DFT results

compound  space group  case  theory  ε(0)  experiment
Y6WO12  R-3  +3% biaxial strain in the (11-20) plane, other dimensions held  PBEsol  32  -
YAl3O6  No. 146  +2.25% axial strain in the [0001] direction  r²SCAN+D3(BJ)  13  -
CaSc2TiO6  No. 146  -  PBEsol  22  -
ScInAl2N4  No. 10  -  PBEsol  32  -
YLu5WO12  No. 1  -  PBEsol  24  -
MgZnHgCl6  No. 8  -  LDA+U  8  -
Mg2SiO4  No. 164  +3% biaxial strain in (0001), no Poisson relaxation  r²SCAN+D3(BJ)-ATM  10  unstrained Mg2SiO4 (forsterite, Pnma): static permittivity = 6.2 (at 1 MHz)
TiO2  No. 227  -  PBEsol  7  TiO2 (rutile, P42/mnm): static permittivity = 173 (single crystal, along the principal crystal axis)
Mg3CdS4  No. 166  -  PBEsol  18  -
CaGa2Sb2O7  No. 155  -  r²SCAN  15  -
CsKLi2Te2  P-3m1  -  PBEsol  9  -
CsCaSb  P4/nmm  -  PBEsol  11  -